We ran DFT-r2SCAN on Na$_2$MgSi (space group P6$_3$/mmc) (elements: Mg and Si) and found that its minimum Mg/Si site-exchange energy is 2.01 eV.